r2SCAN run on ScIrGa [Pnma, no. 62] finished: gallium 4p occupation number per atom = 2.3, band center ε_4p − EF of occupied Ga states = -3.40 eV
r2SCAN run on AlB2-type YB2 [P6/mmm] finished: yttrium 4d occupation number per atom = 2.0, band center ε_4d − EF of occupied Y states = -2.82 eV, boron 2p occupation number per atom = 2.4, band center ε_2p − EF of occupied B states = -2.96 eV
r2SCAN run on ThRhGa [P-62m] finished: gallium 4s occupation number per atom = 1.1, band center ε_4s − EF of occupied Ga states = -6.44 eV, gallium 4p occupation number per atom = 2.0, band center ε_4p − EF of occupied Ga states = -2.56 eV
r2SCAN+rVV10 run on BaNi [R-3m, no. 166] finished: barium 5p occupation number per atom = 6.0, band center ε_5p − EF of occupied Ba states = -14.01 eV, nickel 3d occupation number per atom = 9.0, band center ε_3d − EF of occupied Ni states = -1.73 eV
r2SCAN run on Sr2Pd5Zn4 [Fmmm] finished: palladium 4d occupation number per atom = 9.6, band center ε_4d − EF of occupied Pd states = -2.94 eV, zinc 3d occupation number per atom = 10, band center ε_3d − EF of occupied Zn states = -7.31 eV
r2SCAN run on Mg2Ru5AlB2 [P4/mbm] finished: ruthenium 4d occupation number per atom = 7.5, band center ε_4d − EF of occupied Ru states = -2.43 eV, aluminum 3p occupation number per atom = 2.2, band center ε_3p − EF of occupied Al states = -3.41 eV, boron 2p occupation number per atom = 2.4, band center ε_2p − EF of occupied B states = -4.16 eV
r2SCAN run on Rb2LiYF6 [Fm-3m] finished: rubidium 4p occupation number per atom = 5.9, occupied Rb 4p band center relative to the valence band maximum = -6.71 eV, yttrium 4d occupation number per atom = 1.1, occupied Y 4d band center relative to the valence band maximum = -1.41 eV, fluorine 2p occupation number per atom = 5.7, occupied F 2p band center relative to the valence band maximum = -0.78 eV
r2SCAN+rVV10 run on Rb4Cl3F [Cmmm, no. 65] finished: rubidium 4p occupation number per atom = 6.0, occupied Rb 4p band center relative to the valence band maximum = -8.40 eV, chlorine 3p occupation number per atom = 5.8, occupied Cl 3p band center relative to the valence band maximum = -0.60 eV, fluorine 2p occupation number per atom = 5.8, occupied F 2p band center relative to the valence band maximum = -0.86 eV
r2SCAN run on LaMgAu4Al2 [R-3m, no. 166] finished: aluminum 3p occupation number per atom = 2.6, band center ε_3p − EF of occupied Al states = -3.58 eV
r2SCAN run on HfTi2Ni3PdAs4 [Pm, no. 6] finished: palladium 4d occupation number per atom = 9.1, band center ε_4d − EF of occupied Pd states = -4.26 eV, arsenic 4s occupation number per atom = 1.6, band center ε_4s − EF of occupied As states = -12.23 eV, arsenic 4p occupation number per atom = 3.8, band center ε_4p − EF of occupied As states = -4.43 eV
r2SCAN run on Co2Ni5Rh4 [C2/m, no. 12] finished: cobalt 3d occupation number per atom = 7.7, band center ε_3d − EF of occupied Co states = -2.95 eV, nickel 3d occupation number per atom = 8.7, band center ε_3d − EF of occupied Ni states = -2.31 eV, rhodium 4d occupation number per atom = 8.3, band center ε_4d − EF of occupied Rh states = -3.10 eV
r2SCAN+rVV10 run on K2AcScTe4 [P2/m] finished: potassium 3p occupation number per atom = 6.0, occupied K 3p band center relative to the valence band maximum = -13.76 eV, scandium 3d occupation number per atom = 1.6, occupied Sc 3d band center relative to the valence band maximum = -1.68 eV, actinium 6d occupation number per atom = 1.9, actinium 5f occupation number per atom = 0.5
r2SCAN+U+rVV10 run on Ca2CuO2Br2 [I4/mmm, no. 139] finished: copper 3d occupation number per atom = 9.2, occupied Cu 3d band center relative to the valence band maximum = -3.66 eV, oxygen 2p occupation number per atom = 5.3, occupied O 2p band center relative to the valence band maximum = -2.76 eV, bromine 4p occupation number per atom = 5.7, occupied Br 4p band center relative to the valence band maximum = -2.40 eV
r2SCAN run on Sc2NbRh5 [Pbam, no. 55] finished: scandium 3d occupation number per atom = 1.8, band center ε_3d − EF of occupied Sc states = -2.59 eV, niobium 4d occupation number per atom = 3.9, band center ε_4d − EF of occupied Nb states = -3.40 eV, rhodium 4d occupation number per atom = 8.3, band center ε_4d − EF of occupied Rh states = -2.66 eV
r2SCAN run on Cu2GaSbS4 [Pmn21] finished: copper 3d occupation number per atom = 9.7, occupied Cu 3d band center relative to the valence band maximum = -1.85 eV, gallium 4s occupation number per atom = 1.0, occupied Ga 4s band center relative to the valence band maximum = -8.75 eV, gallium 4p occupation number per atom = 1.7, antimony 5s occupation number per atom = 1.9
r2SCAN+U run on HgCoPu2O8 [Cmmm, no. 65] finished: mercury 5d occupation number per atom = 9.7, occupied Hg 5d band center relative to the valence band maximum = -5.42 eV, cobalt 3d occupation number per atom = 7.1, occupied Co 3d band center relative to the valence band maximum = -2.98 eV, plutonium 6d occupation number per atom = 1.5, occupied Pu 6d band center relative to the valence band maximum = -3.97 eV
r2SCAN run on lacroixite (NaAl(PO4)F) finished: fluorine 2p occupation number per atom = 5.7, occupied F 2p band center relative to the valence band maximum = -4.91 eV
r2SCAN run on ScPd6Cu [Fm-3m, no. 225] finished: scandium 3d occupation number per atom = 1.7, band center ε_3d − EF of occupied Sc states = -3.09 eV, palladium 4d occupation number per atom = 9.4, band center ε_4d − EF of occupied Pd states = -2.72 eV, copper 3d occupation number per atom = 9.7, band center ε_3d − EF of occupied Cu states = -2.18 eV
r2SCAN+rVV10 run on C16H15N3O [P21, no. 4] finished: nitrogen 2p occupation number per atom = 3.2, occupied N 2p band center relative to the valence band maximum = -4.25 eV
r2SCAN run on Mg5In2Sn2 [C2/m, no. 12] finished: indium 5s occupation number per atom = 1.5, band center ε_5s − EF of occupied In states = -5.37 eV, indium 5p occupation number per atom = 2.7, band center ε_5p − EF of occupied In states = -3.04 eV, tin 5s occupation number per atom = 1.7, band center ε_5s − EF of occupied Sn states = -7.46 eV
r2SCAN+U run on CaMnO2 [Fd-3m] finished: manganese 3d occupation number per atom = 5.2, occupied Mn 3d band center relative to the valence band maximum = -2.59 eV, oxygen 2p occupation number per atom = 5.3, occupied O 2p band center relative to the valence band maximum = -3.01 eV
r2SCAN+rVV10 run on Sr2Sn2Bi [P4/mbm, no. 127] finished: bismuth 6p occupation number per atom = 3.6, band center ε_6p − EF of occupied Bi states = -2.41 eV
r2SCAN run on Ti4MoGa3 [I4/mmm, no. 139] finished: gallium 4p occupation number per atom = 2.5, band center ε_4p − EF of occupied Ga states = -3.22 eV
r2SCAN run on La4CoInBi [Cmcm, no. 63] finished: bismuth 6p occupation number per atom = 3.8, band center ε_6p − EF of occupied Bi states = -2.15 eV